First-principles data

Within GGA-PBE, PbCaTa$_{2}$O$_{6}$ (I-42m) is found to have a density of states within about 0.4 eV of the Fermi level of 0.343 states/eV per atom. Within PBE+D3, Li$_{3}$Au (Fm-3m) is found to have a density of states within about 0.4 eV of the Fermi level of 0.331 states/eV per atom. Ni$_{6}$CuIn$_{2}$Au$_{3}$ (Pmm2) was studied in r²SCAN, where its density of states within about 0.4 eV of the Fermi level equals 0.748 states/eV per atom. Within r²SCAN, a neutral Pd vacancy in PdNi3Ge2Si2 (Pm) (32-atom cell) is found to have a density of states within about 0.4 eV of the Fermi level of 0.293 states/eV per atom. A Mo substitutional on Fe in Co$_{4}$Al$_{3}$Fe (Im-3m) (1 out of 4) was studied in GGA-PBE, where its density of states within about 0.4 eV of the Fermi level equals 0.482 states/eV per atom, its spin polarisation near the Fermi level equals 30.99 %, its net spin moment of the cell equals 18 μB and its largest spin moment on one atom equals 2.720 μB. Br substituting for Se in PtSeTe (P3m1) (1 in 9) was studied in r2SCAN+rVV10, where its density of states within about 0.4 eV of the Fermi level equals 0.310 states/eV per atom. Within r2SCAN+rVV10, neutral S on the Se site (next to 3 Sc) in S2ScSe2V (P3m1) (calculated in a cell of 24 atoms) is found to have a density of states within about 0.4 eV of the Fermi level of 0.364 states/eV per atom, a spin polarisation near the Fermi level of 11.20 %, a net spin moment of the cell of 3.445 μB and a largest spin moment on one atom of 0.935 μB. Within GGA-PBE, neutral antisite Ni on the B sublattice in LaNi$_{2}$B$_{2}$C (I4/mmm) (supercell size: 30 atoms) is found to have a density of states within about 0.4 eV of the Fermi level of 0.392 states/eV per atom.